First-principles data

crystal	space group	case	method	remark	DOS within ~0.4 eV of E_F [states/eV per atom]
Hf2Cr3Si	P63/mmc	-	r2SCAN	-	0.874
orthorhombic AuAg₅Zn₆	Cmmm	-	PBEsol	-	0.240
triclinic Zr₂Ti₂Se₅Te₃	P1	As_Te (site 2 of 3), 1 of 9 replaced	HSEsol	-	0.139
monoclinic Ba₃Zn₄Si₄	C2/m	-	PBEsol	-	0.352
Sr2MgZn	P4/mmm	Li substituting for Zn, 10% Li	r2SCAN+D3(BJ)	-	0.765
hexagonal Hf₅Si₃	P6₃/mcm	Sn_Si, 1 of 18 replaced	r2SCAN	-	0.455
tetragonal MgRuNi₂C	P4/mmm	-	HSE06	doubtful: the average over energy may be far from the value at the Fermi level itself, and can even change the other way	0.174
cubic NiAg₇	Fm-3m	Cd_Ag (next to 12 Ag), 1 of 28 replaced	vdW-DF-cx	-	0.383
tetragonal Y₂Pt₃ZnGa₄	P-4m2	-	PBEsol	-	0.507
Mg3Y3PdCuAl	P3	neutral Y vacancy, 27-atom cell	PBEsol	-	0.742
monoclinic BaSr₂Mg	C2/m	Cᵢ (q = 0), 32 atoms per supercell	HSE06	-	0.955
tetragonal NbAu₄Ag	P4/mmm	V_Ag (q = 0), 24 atoms per supercell	HSE06	-	0.407